Computed values

[r2SCAN meta-GGA] Th2As3S (space group P21/m): magnetic moment = 0.00 μB per atom
[r2SCAN meta-GGA] La4N3F (space group Cmmm): magnetic moment = 0.00 μB per atom
[r2SCAN meta-GGA] B4BaC2N2 (space group Cmce, orthorhombic): magnetic moment = 0.00 μB per atom
[r2SCAN meta-GGA] ScZrPt6 (space group P63/mmc): magnetic moment = 0.00 μB per atom
[r²SCANh] Al3Cu4Mg8Se16Si (space group P-42m, tetragonal): magnetic moment = 0.00 μB per atom
[r2SCAN meta-GGA] CsSe30Zr28 (space group Pmm2, orthorhombic): magnetic moment = 0.00 μB per atom
[r2SCAN meta-GGA] TiPd2Zn (space group Fm-3m): magnetic moment = 0.00 μB per atom
[r2SCAN meta-GGA] LuO3Y (space group R-3, rhombohedral): magnetic moment = 0.00 μB per atom
[r2SCAN meta-GGA] Ca2H2O4 (space group R-3m, rhombohedral): magnetic moment = 0.00 μB per atom
[r2SCAN meta-GGA] Al3ErIr2 (space group P6/mmm, hexagonal) (remark: 4f moments left out): magnetic moment = 0.00 μB per atom
[r2SCAN meta-GGA] CsO6Pb3 (space group Cmcm, orthorhombic): magnetic moment = 0.00 μB per atom
[r2SCAN meta-GGA] AsMo5ReTe7 (space group P-1, triclinic): magnetic moment = 0.00 μB per atom
[r2SCAN meta-GGA] Bi2O5Zn (space group Pbca, orthorhombic): magnetic moment = 0.00 μB per atom
[r2SCAN meta-GGA] O6OsTi2 (space group Pmma, orthorhombic): magnetic moment = 0.00 μB per atom
[DFT (PBEsol)] AsCsGeRh4Si (space group Pmmm, orthorhombic): magnetic moment = 0.00 μB per atom
[r2SCAN meta-GGA] Ag2Ba3O5 (space group Immm, orthorhombic): magnetic moment = 0.00 μB per atom